Sn2Mg2Ca2Ba in R-3m by r2SCAN -> field gradient Vzz (Ba) -1.32 ×10²¹ V/m², field gradient's asymmetry (Ba) 0.00, quadrupole coupling size (Ba) 7.56 MHz, highest NQR line (Ba) 3.78 MHz, field gradient Vzz (Ca) -0.50 ×10²¹ V/m², field gradient's asymmetry (Ca) 0.00
AlCuNa2P2 in Ibam by r2SCAN -> field gradient Vzz (Na) 0.44 ×10²¹ V/m², field gradient's asymmetry (Na) 0.61, quadrupole coupling size (Na) 1.10 MHz, highest NQR line (Na) 0.582 MHz, field gradient Vzz (Cu) -0.53 ×10²¹ V/m², field gradient's asymmetry (Cu) 0.72